Within MS0, MgSc<sub>2</sub>GeO<sub>6</sub> (R3) is found to have an energy of formation of -3.03 eV per atom.
NiNb<sub>2</sub>Se<sub>6</sub> (C2/m) was studied in r²SCAN+rVV10, where its energy of formation equals -0.79 eV per atom.
YHgPb (P6<sub>3</sub>mc) was studied in MACE-MPA-0 (machine-learned potential) (remark: doubtful: it relaxed to a cell whose proportions differ from the given one's by over 8%), where its energy of formation equals -0.29 eV per atom.
SrAu<sub>2</sub>GeO<sub>4</sub> (I222) was studied in SevenNet-l3i5 (machine-learned potential), where its energy of formation equals -1.23 eV per atom.
Within PBEsol, Ca<sub>2</sub>ZnSO<sub>6</sub> (R-3) is found to have an energy of formation of -2.01 eV per atom.
Within r²SCAN+D3(BJ), C<sub>4</sub>H<sub>3</sub>IN<sub>2</sub> (Pnma) (remark: doubtful: it includes the strain energy of another functional's geometry) is found to have an energy of formation of 0.03 eV per atom.
MnFe<sub>5</sub>Ga<sub>6</sub> (Immm) was studied in PET-OMat-S (machine-learned potential) (remark: not the ground state), where its energy of formation equals -0.07 eV per atom.
Within N12, ScAl2BP4 (Imm2) (remark: doubtful: it includes the strain energy of another functional's geometry) is found to have an energy of formation of -0.13 eV per atom.